{"compound": "gaseous NbBr", "system": "name: niobium monobromide", "method": "ωB97M-V//ωB97X-D3(BJ)", "Nb 4d contribution to the orbital from which the electron is removed in vertical ionisation [%]": 81, "Br 4p contribution to the orbital from which the electron is removed in vertical ionisation [%]": 14, "fraction of the orbital vacated by vertical ionization not spanned by the occupied free-atom shells [%]": 5, "r_rms (ionized orbital, vertical ionization) [Å]": 1.5}
{"compound": "gaseous NbH3", "system": "name: niobium trihydride", "method": "ωB97M-V//ωB97X-D3(BJ)", "remark": "a structure keeps a stray imaginary mode", "Nb 4d contribution to the orbital from which the electron is removed in vertical ionisation [%]": 97, "r_rms (ionized orbital, vertical ionization) [Å]": 1.2}
{"compound": "gaseous Nb(NtBu)Br", "system": "name: bromo(tert-butylimido)niobium", "method": "ωB97M-V//ωB97X-D3(BJ)", "Nb 4d contribution to the orbital from which the electron is removed in vertical ionisation [%]": 86, "Br 4p contribution to the orbital from which the electron is removed in vertical ionisation [%]": 8, "fraction of the orbital vacated by vertical ionization not spanned by the occupied free-atom shells [%]": 5, "r_rms (ionized orbital, vertical ionization) [Å]": 1.4}
{"compound": "gaseous NbF4", "system": "name: niobium tetrafluoride", "method": "ωB97M-V//ωB97X-D3(BJ)", "Nb 4d contribution to the orbital from which the electron is removed in vertical ionisation [%]": 67, "F 2p contribution to the orbital from which the electron is removed in vertical ionisation [%]": 18, "Nb 5s contribution to the orbital from which the electron is removed in vertical ionisation [%]": 7, "fraction of the orbital vacated by vertical ionization not spanned by the occupied free-atom shells [%]": 8, "r_rms (ionized orbital, vertical ionization) [Å]": 1.3}
{"compound": "gaseous NbF2Cl", "system": "name: chlorodifluoroniobium", "method": "ωB97M-V//ωB97X-D3(BJ)", "Nb 4d contribution to the orbital from which the electron is removed in vertical ionisation [%]": 74, "Cl 3p contribution to the orbital from which the electron is removed in vertical ionisation [%]": 17, "fraction of the orbital vacated by vertical ionization not spanned by the occupied free-atom shells [%]": 5, "r_rms (ionized orbital, vertical ionization) [Å]": 1.4}